First-principles data

Compound, Symmetry, Case, Theory, Remark, Work function [eV], measured
rhombohedral Zr2TaSe6, "R-3, No. 148", "ultrathin sheet, 1L", r²SCAN+rVV10+SOC, -, 5.08, -
Hf2ZrTiTe8, -, "V_Hf^× in a sheet, 36-site supercell", LDA, -, 5.48, -
UB12, Fm-3m, "(001) surface, 3.7 Å film", HSE06, -, 5.13, UB12 (Fm-3m): work function 2.96 eV (298 K)
Cr2Pt6B, -, "slab cut parallel to the (111) plane, slab thickness of about 14 Å, indexed in the ordered cell, Cr atoms nearest the surface replaced with V", GGA-PBEsol, -, 5.49, -
MgZnBi, -, ultrathin sheet, r²SCAN, doubtful, 3.96, -
trigonal ScAl2Si2(10-11) slab, "P-3m1, No. 164", 9.3 Å thick film, rev-vdW-DF2, -, 3.81, -
tetragonal Hf8Sn(100) slab, "I4/mmm, No. 139", 14.2 Å thick film, GGA-PBEsol, -, 3.59, -
orthorhombic Ba3Au4(100) slab, "Immm, No. 71", 10.9 Å thick film, HSE06, -, 2.90, -
tetragonal Zr4PtCu(110) slab, "P4/mmm, No. 123", 9.3 Å thick film, r²SCAN+SOC, -, 3.77, -
tetragonal LaAg4Al2(100) slab, "I4/mmm, No. 139", 3.5 Å thick film, HSE06, doubtful, 4.19, -
tetragonal Pt2CuZn(100) slab, "I4/mmm, No. 139", 5.9 Å thick film, r²SCAN+SOC, -, 5.07, -
CoPdNi2, P3m1, "(11-20) surface, 5.1 Å film", GGA-PBEsol, -, 4.63, -